{"formula": "Si adatom on Si/W-terminated W5Si3-type W5Si3(101)", "case": "ideal cut", "xc": "RPBE", "remark": "the same calculation in r2SCAN missed its lab check on pure metals' adatoms; uses lower magnetic states in which it wasn't relaxed; another, rearranged cut of this plane is lower; this ideal face wouldn't be stable in equilibrium", "diffusion barrier Em along [1̄1̄1] [eV]": 1.52, "Em (⊥ [1̄1̄1]) [eV]": 1.73}
{"formula": "the gas-phase dissociative ionization e⁻ + SiBr2I2 → SiBrI2⁺ + Br + 2 e⁻", "xc": "B2GP-PLYP-D3(BJ)//ωB97X-D3(BJ)", "remark": "not checked against measurements", "minimum energy thermochemically required for the reaction at 0 K [eV]": 10.87}